DFT results

According to G₀W₀@HSE06, with spin-orbit coupling where it matters, averaged at 300 K, over all directions, BaSrBiInO6 [P21] (start: HSE06, carriers: electrons) has a mean electron mass by G0W0 of 0.37 mₑ.
At the G₀W₀@r2SCAN, with spin-orbit coupling where it matters, averaged at 300 K, over all directions level, cubic NbTl<sub>3</sub>Se<sub>4</sub> [I-43m] shows a mean electron mass by G0W0 of 1.59 mₑ.
According to G₀W₀@r2SCAN, with spin-orbit coupling where it matters, averaged at 300 K, over all directions, hexagonal MoW<sub>3</sub>Te<sub>8</sub> [P6<sub>3</sub>/mmc] (start: r²SCAN, carriers: electrons) has a mean electron mass by G0W0 of 0.59 mₑ.
At the G₀W₀@r2SCAN, with spin-orbit coupling where it matters, averaged at 300 K, over all directions level, Pd2HfS6 [P-3m1] (start: r²SCAN, carriers: electrons) shows a mean electron mass by G0W0 of 0.61 mₑ.
At the G₀W₀@r2SCAN, with spin-orbit coupling where it matters, averaged at 300 K, over all directions level, MgZn3GaAsSe4 [R3m] (start: r²SCAN, carriers: electrons) shows a mean electron mass by G0W0 of 0.13 mₑ.
According to G₀W₀@r2SCAN, with spin-orbit coupling where it matters, averaged at 300 K, over all directions, rhombohedral PdCdO<sub>3</sub> [R-3] (start: r²SCAN, carriers: electrons) has a mean electron mass by G0W0 of 1.68 mₑ.
According to G₀W₀@r2SCAN, with spin-orbit coupling where it matters, averaged at 300 K, over all directions, tetragonal TaK<sub>2</sub>SbO<sub>6</sub> [P4/mmm] has a mean electron mass by G0W0 of 0.27 mₑ.